Simulation summary

SiH$_{3}$* → SiH$_{2}$* + H* on the Si-terminated CoSi$_{2}$(111) surface by optB88-vdW//rev-vdW-DF2 (remark: the same calculation in rev-vdW-DF2 missed its lab check) → barrier height from the adsorbed reactant to the transition state 0.32 eV
the reaction C2H6* → 2 CH3* on Si-terminated HfSi(210) (axes b < c < a) by r2SCAN+rVV10//rev-vdW-DF2 (remark: the same calculation in rev-vdW-DF2 missed its lab check) → barrier height from the adsorbed reactant to the transition state 2.69 eV, transition-state energy relative to the gas-phase reactant 2.21 eV
CH$_{3}$CHCH* → CH$_{2}$CHCH* + H* on the Si-terminated (10$\bar{1}$1) surface of hexagonal MoSi$_{2}$ by r2SCAN+rVV10//rev-vdW-DF2 (remark: the same calculation in rev-vdW-DF2 missed its lab check) → barrier height from the adsorbed reactant to the transition state 1.32 eV
dissociation of adsorbed AlCl$_{2}$ into adsorbed AlCl and Cl on Mo(111) by rev-vdW-DF2 (remark: this method missed its lab check) → barrier height from the adsorbed reactant to the transition state 0.16 eV